First-principles data

Within hybrid DFT (HSE06), a neutral Ta-on-Nb antisite in TiTa2NbC4 (P4/mmm) (32-atom cell, from the pure elements) (remark: doubtful: it includes the strain energy of another functional's geometry) is found to have an energy of formation of -0.12 eV.
Within hybrid DFT (HSE06), a neutral selenium monovacancy in monoclinic MgCdSeTe (No. 9) (vs. pure elements, 32 atoms/cell) is found to have an energy of formation of 3.57 eV.
A neutral Se vacancy (site 2 of 4) in a sheet of Hf2TiSe4Te2 (27-atom cell, from the pure elements) was studied in optB88-vdW (remark: doubtful: it includes the strain energy of another functional's geometry), where its energy of formation equals 2.94 eV.
Within DFT (LDA), a neutral Ba vacancy in BaSrAl4 (F-43m) (24-atom cell, from the pure elements) (remark: doubtful: it includes the strain energy of another functional's geometry) is found to have an energy of formation of 2.32 eV.
Neutral antisite lanthanum on the rhodium sublattice (site 2 of 3) in tetragonal La2Rh4AuAs3 (lanthanum rhodium gold arsenide) (No. 115) (vs. pure elements, 30 atoms/cell) was studied in PET-MAD-S 1.6 (machine-learned potential), where its energy of formation equals 1.25 eV.
Neutral antisite indium on the mercury sublattice (11-fold site) in monoclinic intermetallic Ba3Hg10In (No. 12) (vs. pure elements, 28 atoms/cell) was studied in DFT (r2SCAN), where its energy of formation equals -0.05 eV.
Within r²SCAN+SOC, a neutral germanium monovacancy (next to 8 Ti and 2 W) in monoclinic Ti4WGe3 (titanium tungsten germanide) (No. 15) (vs. pure elements, 32 atoms/cell) (remark: doubtful: it includes the strain energy of another functional's geometry) is found to have an energy of formation of 3.88 eV.
Neutral antisite lanthanum on the calcium sublattice in cubic CaLa3Se4 (calcium lanthanum selenide) (No. 221) (vs. pure elements, 32 atoms/cell) was studied in BEEF-vdW (remark: doubtful: it includes the strain energy of another functional's geometry), where its energy of formation equals -0.09 eV.